Calculated properties

With PBEsol on HSE06 geometries, we obtain for Ge on Si's site next to Zn on Si's site in diamond cubic Si (Fd-3m) (charge +1, spin 3/2, about C3v symmetry, nucleus: Si with 4 Si at 2.36 Å, 5.95 Å from the atom with the most spin, mean of 6 alike) (remark: the ground state is unsure; probably depends on the cell's size; sensitive to the k-mesh; the isotropic part lacks core polarization) an isotropic ²⁹Si hyperfine coupling a of -2.41 MHz and an axial ²⁹Si hyperfine coupling b (A∥ = a + 2b) of -1.22 MHz.